Calculated properties

otherwise H-covered Si(110), band of the bend of SiH bonded to Ge and two Si (2 modes per cell) at the reacting site after the step Si2H6(g) → Si2H5* + H* (at two bonded surface atoms (bare Ge and bare Ge)), 1.3 nm² cell / PBEsol (remark: not checked against measurements; the product may have lower forms; rough, from few k-points) / infrared intensity per cell, sum of the two in-plane polarizations 540 km/mol
α-cristobalite SiO$_{2}$(101) surface with 4.9 single silanol groups per nm², band of the O-H stretch of OH bonded to Si (the higher in wavenumber of 2 such; one mode per cell) at the reacting site after the step O-H* + SiH2I2 → O-SiH2I* + HI, A$_{cell}$ = 1.6 nm² / r²SCAN+rVV10 (remark: not checked against measurements; the product may have lower forms) / IR intensity per cell from the dynamic dipole normal to the surface 37 km/mol